Simulation summary

GGA-PBEsol run on GB diffusion of N in the Σ5 (210)[001] symmetric tilt GB of fcc Rh (remark: the same calculation in r2SCAN missed its lab check) finished: N_i migration barrier, [001] direction = 0.84 eV, N_i migration barrier, [1-20] direction = 1.06 eV
transition-state theory on HSE06-D3(BJ)//r2SCAN+rVV10 with a ωB97M-V cluster correction run on β-Si3N4(0001) with 6.0 NH2 and 6.0 NH per nm², etch step (*N)2(*NH)SnF + HF(g) + H2O(g) → (*N)2SnF2···*NH2 + H2O(g) (HF adding across the Sn-N back bond (to *NH), with H2O as the proton's relay; Sn in place of the reacting Si atom), 1.50 nm² cell (remark: r2SCAN+rVV10 missed its lab check on barriers; a lower path may exist) finished: common logarithm of the rate coefficient in s⁻¹ for crossing the barrier from the adsorbed state at 25 °C = -5.7, common logarithm of the rate coefficient in s⁻¹ for crossing the barrier from the adsorbed state at 250 °C = 1.7, common logarithm of the rate coefficient in s⁻¹ for crossing the barrier from the adsorbed state at 600 °C = 5.6